When an ordered monolayer of the thiol C12H10S (R-SH → RS* + ½ H2, R = biphenyl-4-yl) on Cu(111) (clean surface) (3.64 molecules/nm², 1 per cell) is calculated with r²SCAN+rVV10 on rev-vdW-DF2 geometries (remark: not checked against measurements; without the metal adatoms that real thiolates bind), the reaction energy per molecule (from the uncoated surface and the gas, negative if favourable) is -2.01 eV.

When interstitial iridium in α-aluminum(III) oxide (space group R-3c) (overall spin moment 1 μB when the defect charge is 0, 0 μB when it is -1, metastable arrangement when it is 0) is calculated with HISS (remark: one charge is never the lowest (negative U); such values missed their lab check), the emission width at 0 K (electron capture at charge 0) is 0.55 eV and the emission width at 0 K (hole capture at charge -1) is 0.59 eV.

We ran r²SCAN on an O vacancy near the interface of HfO2/SiO2 on Si(110) (0.5 Å into the amorphous SiO2 from interface 1, the upper (110) face of Si against SiO2, total charge 0, reaction: Si-Si + H2 → Si-H + H-Si) (remark: one path at one site in one model; only H's modes are counted; not checked against measurements) and found that its zero-point correction to the forward barrier (with hydrogen) is -0.056 eV, its zero-point correction to the forward barrier (with deuterium) is -0.039 eV, its zero-point correction to the reverse barrier (with hydrogen) is -0.107 eV, its zero-point correction to the reverse barrier (with deuterium) is -0.076 eV, its zero-point correction to the reaction energy (with hydrogen) is 0.052 eV and its zero-point correction to the reaction energy (with deuterium) is 0.036 eV.

When a 5-layer stack of BN in Ab Ba Ac Ba Ab stacking (site order: bottom to top, uppercase = anion) is calculated with rev-vdW-DF2 with spin-orbit coupling (remark: not checked against measurements), the mean electrostatic potential at layer 2's atoms minus layer 1's (from the bottom) is 30.8 mV, the mean electrostatic potential at layer 3's atoms minus layer 2's (from the bottom) is 134.0 mV, the mean electrostatic potential at layer 4's atoms minus layer 3's (from the bottom) is -134.0 mV and the mean electrostatic potential at layer 5's atoms minus layer 4's (from the bottom) is -30.8 mV.